With LAK on r2SCAN geometries, we obtain for InGaZnO4 (R3m) with Sb on 11.1% of the Zn sites (1.4×10²¹ cm⁻³) (crystal with Ga and Zn in separate layers, periodic array of neutral dopants, at the undoped r2SCAN lattice, site symmetry m, no spin-orbit coupling) (remark: not checked against measurements; another form is close in energy, and other methods may prefer it) a shift on doping of the lowest level into which the conduction band edge splits of -1.082 eV, a spectral weight of the lowest level into which the conduction band edge splits of 41 %, a shift on doping of the second-lowest level into which the conduction band edge splits of 0.551 eV and a spectral weight of the second-lowest level into which the conduction band edge splits of 57 %.

Calculations on diamond (Fd-3m) with 0.781% of the C atoms replaced by Te (1.4×10²¹ cm⁻³) (periodic doping, neutral charge state, lattice vectors held at pristine r2SCAN values, 3m symmetry at the dopant, SOC off) with r2SCAN meta-GGA (remark: not checked against measurements; another form is close in energy, and other methods may prefer it; the conduction band edge is ill-defined) yield a shift on doping of the lowest level into which the conduction band edge splits of -0.685 eV, a spectral weight of the lowest level into which the conduction band edge splits of 25 %, a shift on doping of the second-lowest level into which the conduction band edge splits of -0.081 eV, a spectral weight of the second-lowest level into which the conduction band edge splits of 50 %, a shift on doping of the third-lowest level into which the conduction band edge splits of 0.160 eV and a spectral weight of the third-lowest level into which the conduction band edge splits of 20 %.

With LAK on r2SCAN geometries, we obtain for In2O3 (Ia-3) doped on In sites at an atomic ratio Se/(Se + In) = 6.25% (1.9×10²¹ cm⁻³) (periodic supercell, dopant charge state q = 0, site next to 6 O, undoped r2SCAN cell parameters, site point group 1, SOC not included) (remark: not checked against measurements; another form is close in energy, and other methods may prefer it) a shift on doping of the lowest level into which the conduction band edge splits of -1.570 eV, a spectral weight of the lowest level into which the conduction band edge splits of 19 %, a shift on doping of the second-lowest level into which the conduction band edge splits of 0.330 eV and a spectral weight of the second-lowest level into which the conduction band edge splits of 69 %.

Calculations on P-3m1 HfS2 doped with 6.2×10^20 cm^-3 Ta on Hf sites (4.17% substitution) (bulk, supercell with neutral dopants, fixed undoped r2SCAN+rVV10 lattice, Wyckoff site symmetry -3m, spin-orbit coupling omitted) with LAK on r2SCAN+rVV10 geometries (remark: not checked against measurements; another form is close in energy, and other methods may prefer it) yield a shift on doping of the lowest level into which the conduction band edge splits (majority spin) of -0.492 eV, a spectral weight of the lowest level into which the conduction band edge splits (majority spin) of 13 %, a shift on doping of the second-lowest level into which the conduction band edge splits (majority spin) of -0.092 eV, a spectral weight of the second-lowest level into which the conduction band edge splits (majority spin) of 54 %, a shift on doping of the third-lowest level into which the conduction band edge splits (majority spin) of 0.080 eV and a spectral weight of the third-lowest level into which the conduction band edge splits (majority spin) of 25 %.

With TASK on r2SCAN geometries, we obtain for bulk ZnSe (F-43m) in which 3.12% of the zinc sites are occupied by gallium (impurity density 6.9×10²⁰ cm⁻³) (periodic dopants in the neutral charge state, lattice vectors of the r2SCAN-relaxed undoped host, spin-orbit effects omitted) (remark: not checked against measurements; its carriers are neither clearly free nor bound; the conduction band edge is ill-defined) a shift on doping of the lowest level into which the conduction band edge splits (majority spin) of -0.670 eV, a spectral weight of the lowest level into which the conduction band edge splits (majority spin) of 36 %, a shift on doping of the second-lowest level into which the conduction band edge splits (majority spin) of 0.207 eV and a spectral weight of the second-lowest level into which the conduction band edge splits (majority spin) of 62 %.

Calculations on 2H-WS2 (P63/mmc) with Tc on 4.17% of the W sites (7.7×10²⁰ cm⁻³) (bulk layered crystal, periodic array of neutral dopants, at the undoped r2SCAN+rVV10 lattice, site symmetry mm2, no spin-orbit coupling) with r2SCAN on r2SCAN+rVV10 geometries (remark: not checked against measurements; another form is close in energy, and other methods may prefer it; the conduction band edge is ill-defined) yield a shift on doping of the lowest level into which the conduction band edge splits (minority spin) of -0.206 eV, a spectral weight of the lowest level into which the conduction band edge splits (minority spin) of 22 %, a shift on doping of the second-lowest level into which the conduction band edge splits (minority spin) of -0.077 eV, a spectral weight of the second-lowest level into which the conduction band edge splits (minority spin) of 14 %, a shift on doping of the third-lowest level into which the conduction band edge splits (minority spin) of 0.010 eV and a spectral weight of the third-lowest level into which the conduction band edge splits (minority spin) of 40 %.

With HSE06 on r2SCAN geometries, we obtain for diamond (Fd-3m) with Bi on 0.781% of the C sites (1.4×10²¹ cm⁻³) (periodic array of neutral dopants, at the undoped r2SCAN lattice, no spin-orbit coupling) (remark: not checked against measurements; its carriers are neither clearly free nor bound) a shift on doping of the lowest level into which the conduction band edge splits of -0.207 eV, a spectral weight of the lowest level into which the conduction band edge splits of 40 %, a shift on doping of the second-lowest level into which the conduction band edge splits of -0.116 eV and a spectral weight of the second-lowest level into which the conduction band edge splits of 49 %.

With TASK on r2SCAN geometries, we obtain for bulk GaSb (F-43m) in which 1.56% of the gallium sites are occupied by germanium (impurity density 2.7×10²⁰ cm⁻³) (non-SOC calculation, ordered array of charge-neutral dopants, undoped r2SCAN+rVV10 cell parameters) (remark: not checked against measurements; the conduction band edge is ill-defined) a shift on doping of the lowest level into which the conduction band edge splits of -0.244 eV, a spectral weight of the lowest level into which the conduction band edge splits of 40 %, a shift on doping of the second-lowest level into which the conduction band edge splits of 0.050 eV and a spectral weight of the second-lowest level into which the conduction band edge splits of 56 %.

Calculations on HfS2 (P-3m1) with As on 2.08% of the S sites (6.2×10²⁰ cm⁻³) (bulk layered crystal, periodic array of neutral dopants, at the undoped r2SCAN+rVV10 lattice, no spin-orbit coupling) with r2SCAN on r2SCAN+rVV10 geometries (remark: not checked against measurements) yield a shift on doping of the lowest level into which the conduction band edge splits (minority spin) of -0.005 eV, a spectral weight of the lowest level into which the conduction band edge splits (minority spin) of 86 %, a shift on doping of the second-lowest level into which the conduction band edge splits (minority spin) of 0.192 eV and a spectral weight of the second-lowest level into which the conduction band edge splits (minority spin) of 9 %.

With r2SCAN meta-GGA, we obtain for bulk AlAs (F-43m) in which 3.12% of the arsenic sites are occupied by oxygen (impurity density 6.8×10²⁰ cm⁻³) (periodic doping, neutral charge state, lattice vectors held at pristine r2SCAN values, 3m symmetry at the dopant, SOC off) (remark: not checked against measurements) a shift on doping of the lowest level into which the conduction band edge splits (minority spin) of -0.474 eV, a spectral weight of the lowest level into which the conduction band edge splits (minority spin) of 8 %, a shift on doping of the second-lowest level into which the conduction band edge splits (minority spin) of 0.018 eV, a spectral weight of the second-lowest level into which the conduction band edge splits (minority spin) of 65 %, a shift on doping of the third-lowest level into which the conduction band edge splits (minority spin) of 0.211 eV and a spectral weight of the third-lowest level into which the conduction band edge splits (minority spin) of 24 %.